Calculated properties

Formula & Case & Method & Remark & Result \\
\hline
gaseous Al(iPr-amd)(C2H5)2 & 10 Pa in 100 Pa of N2, iPr-amd: N,N'-diisopropylacetamidinate & unimolecular rate theory on ωB97M(2)//PBE0-D3(BJ) & the same calculation in ωB97M-V missed its lab check on main-group rates & log10 of the total rate of unimolecular breakdown in one step, in s⁻¹, at 100 °C -18.4; log10 of the total rate of unimolecular breakdown in one step, in s⁻¹, at 200 °C -11.8; log10 of the total rate of unimolecular breakdown in one step, in s⁻¹, at 300 °C -7.4; log10 of the total rate of unimolecular breakdown in one step, in s⁻¹, at 400 °C -4.4; temperature for a total one-step unimolecular decomposition rate of 0.01 s⁻¹ 495 °C \\
gaseous Al(N(CH3)2)(CH3)2 & 10 Pa partial pressure, N$_2$ buffer gas at 100 Pa & unimolecular rate theory on CCSD(T)//PBE0-D3(BJ) & the same calculation in ωB97M-V missed its lab check on main-group rates & log10 of the total rate of unimolecular breakdown in one step, in s⁻¹, at 100 °C -10.3; log10 of the total rate of unimolecular breakdown in one step, in s⁻¹, at 200 °C -5.3; log10 of the total rate of unimolecular breakdown in one step, in s⁻¹, at 300 °C -2.0; log10 of the total rate of unimolecular breakdown in one step, in s⁻¹, at 400 °C 0.3; temperature for a total one-step unimolecular decomposition rate of 0.01 s⁻¹ 300 °C \\
gaseous AlHCl2 & 10 Pa partial pressure, N$_2$ buffer gas at 100 Pa & unimolecular rate theory on CCSD(T)//PBE0-D3(BJ) & the same calculation in ωB97M-V missed its lab check on main-group rates & log10 of the total rate of unimolecular breakdown in one step, in s⁻¹, at 100 °C -28.4; log10 of the total rate of unimolecular breakdown in one step, in s⁻¹, at 200 °C -20.0; log10 of the total rate of unimolecular breakdown in one step, in s⁻¹, at 300 °C -14.5; log10 of the total rate of unimolecular breakdown in one step, in s⁻¹, at 400 °C -10.7 \\
gaseous SiH3Cl & 10 Pa partial pressure, N$_2$ buffer gas at 100 Pa & unimolecular rate theory on PBE0-D3(BJ) & the same calculation in ωB97M-V missed its lab check on main-group rates & log10 of the total rate of unimolecular breakdown in one step, in s⁻¹, at 100 °C -22.2; log10 of the total rate of unimolecular breakdown in one step, in s⁻¹, at 200 °C -14.9; log10 of the total rate of unimolecular breakdown in one step, in s⁻¹, at 300 °C -10.2; log10 of the total rate of unimolecular breakdown in one step, in s⁻¹, at 400 °C -6.9; temperature for a total one-step unimolecular decomposition rate of 0.01 s⁻¹ 650 °C \\
gaseous cyclo[CH2CH2CH2CH2CHCH] & 10 Pa partial pressure, N$_2$ buffer gas at 100 Pa & unimolecular rate theory on ωB97M(2)//PBE0-D3(BJ) & the same calculation in ωB97M-V missed its lab check on main-group rates; faster routes may be missing & log10 of the total rate of unimolecular breakdown in one step, in s⁻¹, at 100 °C -24.1; log10 of the total rate of unimolecular breakdown in one step, in s⁻¹, at 200 °C -16.3; log10 of the total rate of unimolecular breakdown in one step, in s⁻¹, at 300 °C -11.2; log10 of the total rate of unimolecular breakdown in one step, in s⁻¹, at 400 °C -7.5; temperature for a total one-step unimolecular decomposition rate of 0.01 s⁻¹ 640 °C \\
gaseous Al(CH3CH(CH2)CH3)2(EtCp) & 10 Pa partial pressure, N$_2$ buffer gas at 100 Pa & unimolecular rate theory on ωB97M(2)//PBE0-D3(BJ) & the same calculation in ωB97M-V missed its lab check on main-group rates & log10 of the total rate of unimolecular breakdown in one step, in s⁻¹, at 100 °C -7.3; log10 of the total rate of unimolecular breakdown in one step, in s⁻¹, at 200 °C -3.0; log10 of the total rate of unimolecular breakdown in one step, in s⁻¹, at 300 °C -0.1; log10 of the total rate of unimolecular breakdown in one step, in s⁻¹, at 400 °C 1.9; temperature for a total one-step unimolecular decomposition rate of 0.01 s⁻¹ 230 °C \\
gaseous CH2F2 & 10 Pa partial pressure, N$_2$ buffer gas at 100 Pa & unimolecular rate theory on ωB97M-V//PBE0-D3(BJ) & this method missed its lab check on main-group rates & log10 of the total rate of unimolecular breakdown in one step, in s⁻¹, at 100 °C -32.6; log10 of the total rate of unimolecular breakdown in one step, in s⁻¹, at 200 °C -23.0; log10 of the total rate of unimolecular breakdown in one step, in s⁻¹, at 300 °C -16.8; log10 of the total rate of unimolecular breakdown in one step, in s⁻¹, at 400 °C -12.5 \\
gaseous Ti(N(CH3)2)2Cl2 & 10 Pa partial pressure, N$_2$ buffer gas at 100 Pa & unimolecular rate theory on ωB97M-V//PBE0-D3(BJ) & this method missed its lab check on main-group rates & log10 of the total rate of unimolecular breakdown in one step, in s⁻¹, at 100 °C -10.4; log10 of the total rate of unimolecular breakdown in one step, in s⁻¹, at 200 °C -5.5; log10 of the total rate of unimolecular breakdown in one step, in s⁻¹, at 300 °C -2.4; log10 of the total rate of unimolecular breakdown in one step, in s⁻¹, at 400 °C -0.1; temperature for a total one-step unimolecular decomposition rate of 0.01 s⁻¹ 315 °C \\
gaseous Al(CH3CH(CH2)CH3)2(MeCp) & 10 Pa partial pressure, N$_2$ buffer gas at 100 Pa & unimolecular rate theory on PBE0-D3(BJ) & the same calculation in ωB97M-V missed its lab check on main-group rates & log10 of the total rate of unimolecular breakdown in one step, in s⁻¹, at 100 °C -6.0; log10 of the total rate of unimolecular breakdown in one step, in s⁻¹, at 200 °C -2.0; log10 of the total rate of unimolecular breakdown in one step, in s⁻¹, at 300 °C 0.7; log10 of the total rate of unimolecular breakdown in one step, in s⁻¹, at 400 °C 2.5; temperature for a total one-step unimolecular decomposition rate of 0.01 s⁻¹ 200 °C \\
gaseous SiCl3N(C(CH3)(NCH(CH3)2))(CH(CH3)2) & 10 Pa partial pressure, N$_2$ buffer gas at 100 Pa & unimolecular rate theory on r2SCAN-D4//PBE0-D3(BJ) & the same calculation in ωB97M-V missed its lab check on main-group rates; faster routes may be missing & log10 of the total rate of unimolecular breakdown in one step, in s⁻¹, at 100 °C -14.9; log10 of the total rate of unimolecular breakdown in one step, in s⁻¹, at 200 °C -8.9; log10 of the total rate of unimolecular breakdown in one step, in s⁻¹, at 300 °C -4.8; log10 of the total rate of unimolecular breakdown in one step, in s⁻¹, at 400 °C -1.3; temperature for a total one-step unimolecular decomposition rate of 0.01 s⁻¹ 375 °C \\
gaseous AlH2(dmap) & 10 Pa in 100 Pa of N2, dmap: 1-dimethylamino-2-propoxide & unimolecular rate theory on CCSD(T)//PBE0-D3(BJ) & the same calculation in ωB97M-V missed its lab check on main-group rates & log10 of the total rate of unimolecular breakdown in one step, in s⁻¹, at 100 °C -20.0; log10 of the total rate of unimolecular breakdown in one step, in s⁻¹, at 200 °C -13.0; log10 of the total rate of unimolecular breakdown in one step, in s⁻¹, at 300 °C -8.4; log10 of the total rate of unimolecular breakdown in one step, in s⁻¹, at 400 °C -5.1; temperature for a total one-step unimolecular decomposition rate of 0.01 s⁻¹ 510 °C \\
gaseous SiH3N(CH3)2 & 10 Pa partial pressure, N$_2$ buffer gas at 100 Pa & unimolecular rate theory on r2SCAN-D4//PBE0-D3(BJ) & the same calculation in ωB97M-V missed its lab check on main-group rates & log10 of the total rate of unimolecular breakdown in one step, in s⁻¹, at 100 °C -20.0; log10 of the total rate of unimolecular breakdown in one step, in s⁻¹, at 200 °C -12.9; log10 of the total rate of unimolecular breakdown in one step, in s⁻¹, at 300 °C -8.3; log10 of the total rate of unimolecular breakdown in one step, in s⁻¹, at 400 °C -4.8; temperature for a total one-step unimolecular decomposition rate of 0.01 s⁻¹ 500 °C \\